| compound | symmetry | system | theory | remark | result |
|---|---|---|---|---|---|
| CaLa2B10O19 | C2 | - | r2SCAN | signs depend on the cell's orientation | electrons' part of the Pockels coefficient (r12) -0.56 pm/V; electrons' part of the Pockels coefficient (r61) -0.58 pm/V; electrons' part of the Pockels coefficient (r43) 0.17 pm/V; electrons' part of the Pockels coefficient (r22) 0.40 pm/V; electrons' part of the Pockels coefficient (r52) 0.03 pm/V; electrons' part of the Pockels coefficient (r32) 0.16 pm/V |
| SiSe2 | P21/c | holes | r2SCAN with spin–orbit coupling | - | highest power factor over relaxation time (300 K) 9.1 ×10¹⁰ W/(m K² s); highest power factor over relaxation time (600 K) 12 ×10¹⁰ W/(m K² s); highest power factor over relaxation time (900 K) 14 ×10¹⁰ W/(m K² s) |
| Ba2Ir3O8 | C2/m | - | r2SCAN | - | highest mode slope 4.0 cm-1/GPa; highest mode Gruneisen parameter 0.69; least Gruneisen parameter of modes from 50 cm-1 -0.3; bulk modulus 111 GPa |
| C$_{2}$Nb$_{2}$V | C2/m | - | r2SCAN | - | phonon-limited resistivity at 300 K 26 μΩ cm |
| Sr2GaSbO6 | I4/m | holes | r2SCAN with spin–orbit coupling | - | Seebeck coefficient at 300 K (doping 1e+18 per cm³) 724 μV/K; Seebeck coefficient at 300 K (doping 1e+19 per cm³) 525 μV/K; Seebeck coefficient at 300 K (doping 1e+20 per cm³) 328 μV/K; Seebeck coefficient at 300 K (doping 1e+21 per cm³) 139 μV/K |
| HfS$_{4}$Sn | P2/m | T = 300 K | r2SCAN+rVV10 | - | median speed (heat carriers along the worst direction) 1.3 km/s; median lifetime (heat carriers along the worst direction) 48 ps |
| NdO$_{2}$Rb | R$\bar{3}$m | electrons | r2SCAN with spin–orbit coupling | - | highest power factor over relaxation time (300 K) 11 ×10¹⁰ W/(m K² s); highest power factor over relaxation time (600 K) 30 ×10¹⁰ W/(m K² s); highest power factor over relaxation time (900 K) 56 ×10¹⁰ W/(m K² s) |
| O$_{6}$PdPtSr$_{2}$ | R$\bar{3}$ | - | r2SCAN | without LO-TO splitting | highest zone-center phonon frequency 608 cm-1 |